a-In-Zn-O (cation ratio In:Zn = 5:1), In atom (neighbours O at 2.10, 2.13, 2.13, 2.18 and 2.19 Å; H at 2.12 Å; nearest metal Zn at 3.07 Å; 2.12 Å from the defect) at interstitial H (charge 0; as H on metal; nearest metals In at 2.0 Å, In at 2.1 Å, Zn at 3.1 Å, In at 3.2 Å and In at 3.5 Å) / HSE06 on r²SCAN geometries (remark: a learned potential made the glass; the structure isn't a minimum in HSE06; this form is never the stable one in HSE06) / s contribution to the local spin moment in the PAW sphere -0.010 electrons / on-site p spin magnetisation within the PAW radius 0.001 electrons / l = 2 spin population in the atom's PAW augmentation sphere 0.018 electrons